Simulation summary

MgY2Cd [P4mm] was studied in vdW-DF (remark: doubtful: it includes the strain energy of another functional's geometry), where its energy of formation equals -0.16 eV/atom. Pd4GeSi [P4/mmm] was studied in MACE-MPA-0 (machine-learned potential), where its energy of formation equals -0.55 eV/atom. GaHf3Ni2 [P4/mmm, No. 123] was studied in vdW-DF-cx (remark: doubtful: it includes the strain energy of another functional's geometry), where its energy of formation equals -0.43 eV/atom. Within r²SCAN, TaMo2VSi4 [Pmm2] is found to have an energy of formation of -0.22 eV/atom. Within LDA, Br4InRb2Tl [P2/m, No. 10] (remark: doubtful: it includes the strain energy of another functional's geometry) is found to have an energy of formation of -1.39 eV/atom. CHf2S [R-3m, No. 166] was studied in r²SCAN, where its energy of formation equals -1.44 eV/atom. AuCaSbSr [F-43m, No. 216] was studied in r²SCAN, where its energy of formation equals -1.03 eV/atom. Ti3VGa2N2 [P3m1] was studied in r²SCAN+SOC, where its energy of formation equals -1.21 eV/atom. Within r²SCAN, MgHg4SeTe4 [Imm2] is found to have an energy of formation of -0.37 eV/atom. Within PET-MAD-S 1.6 (machine-learned potential), Ga2InZr [P4/mmm, No. 123] is found to have an energy of formation of -0.42 eV/atom. Within r²SCAN, AuInLiY [F-43m, No. 216] is found to have an energy of formation of -0.74 eV/atom. Within LDA, Mg2CdSe3 [Cc] (remark: doubtful: it includes the strain energy of another functional's geometry) is found to have an energy of formation of -1.00 eV/atom. NbWAu2 [Pmmm] was studied in GGA-PBEsol, where its energy of formation equals 0.13 eV/atom. Within r²SCAN+rVV10, Ti2PdNiZn2In2 [P-4m2] is found to have an energy of formation of -0.31 eV/atom. BrCaO6Rh [P312, No. 149] was studied in LAK, where its energy of formation equals -1.01 eV/atom. Within GGA-PBEsol, Cd2HgMgSSe3 [Pm, No. 6] is found to have an energy of formation of -0.66 eV/atom. Hg3Mg2STe4 [R3m, No. 160] was studied in SCAN (remark: doubtful: it includes the strain energy of another functional's geometry), where its energy of formation equals -0.46 eV/atom. Ag2SiSnSr [I4mm, No. 107] was studied in GGA-PBEsol, where its energy of formation equals -0.36 eV/atom. Be2SSe [I-42d, No. 122] was studied in GGA-PBEsol, where its energy of formation equals -0.94 eV/atom. Within HSE, Al2PtRh [Cmmm, No. 65] is found to have an energy of formation of -1.22 eV/atom. ZrTiW [Imma] was studied in r²SCAN, where its energy of formation equals 0.01 eV/atom. AgGaO8Te2 [C2/m, No. 12] was studied in HSE (remark: doubtful: it relaxed to a cell whose proportions differ from the given one's by over 8%), where its energy of formation equals -0.84 eV/atom. Within r²SCAN, YPt2Al3 [P6/mmm] is found to have an energy of formation of -1.10 eV/atom. Within HSE, B6Ti2W [R-3m, No. 166] is found to have an energy of formation of -0.86 eV/atom. Sn3Si4Ge2C3 [Cm] was studied in r²SCAN, where its energy of formation equals 0.41 eV/atom. MgHfRuRh [F-43m] was studied in GGA-PBEsol, where its energy of formation equals -0.57 eV/atom. CaNiRhSi2 [I-4m2, No. 119] was studied in LDA, where its energy of formation equals -0.85 eV/atom. O6Pd2PtRh3 [C2/m, No. 12] was studied in HSE, where its energy of formation equals -0.75 eV/atom. CsCaBr3 [P4/mbm] was studied in PBEsol+D3(BJ), where its energy of formation equals -2.54 eV/atom. Br2ClTl3 [P-3m1, No. 164] was studied in MACE-MPA-0 (machine-learned potential), where its energy of formation equals -1.05 eV/atom. Within vdW-DF2, PN2F5 [P1] is found to have an energy of formation of -1.85 eV/atom. AlAs2Ga2N [Cm, No. 8] was studied in HSE (remark: doubtful: it includes the strain energy of another functional's geometry), where its energy of formation equals -0.42 eV/atom.